| crystal | space group | case | functional | remark | result |
|---|---|---|---|---|---|
| tetragonal CGe$_{2}$O$_{2}$ | I-4m2, No. 119 | +0.5% biaxial strain parallel to (001) | PBE+D3 | without LO-TO splitting | highest Γ-point phonon frequency 757 cm-1 |
| tetragonal Al$_{2}$Ba$_{3}$Hf$_{3}$ | P-4m2, No. 115 | 1.5 GPa | PBEsol | - | a-axis lattice constant 4.811 angstrom; unit-cell parameter c 9.245 angstrom; density ρ 7.770 g/cc; mean nearest-neighbour distance 3.198 angstrom; shortest center-to-vertex distance in the Hf coordination polyhedron 3.060 angstrom; longest center-to-vertex distance in the Hf coordination polyhedron 3.402 angstrom |